Calculated properties

When unstrained AgSbSe2 (Fm-3m) is measured, the band gap is 0.58 eV (298 K). At the HSE06 level, AgSbSe2 in Pnma (on the lattice of AgSbS2) shows a calculated band gap of 1.28 eV.

At the HSE06 level, BaPb2S3 in P-3m1 shows a calculated band gap of 1.86 eV.

In the lab, MoTe2 (P63/mmc) shows a band gap of 1.0 eV (single crystal, resistivity versus temperature). At the HSE06 level, MoTe2 in P-6m2 shows a calculated band gap of 1.30 eV.

According to GW (G0W0@HSE06), CsK2Br3 in Immm (at 6 GPa) has a calculated band gap of 7.44 eV.